First-principles data

Q: What does r²SCAN give for ReC2 (P63/mmc) (in the ReB2 lattice)?
A: The density of states within about 0.2 eV of the Fermi energy is 0.540 states/eV per atom, the Drude ħω_p (rms average over x, y and z) is 7.771 eV, the in-plane Drude plasma frequency is 7.783 eV, the unscreened plasma frequency along c is 7.746 eV, the directionally averaged resistivity–mean free path product is 5.437 10⁻¹⁶ Ω m² and the in-plane ρλ product is 5.559 10⁻¹⁶ Ω m².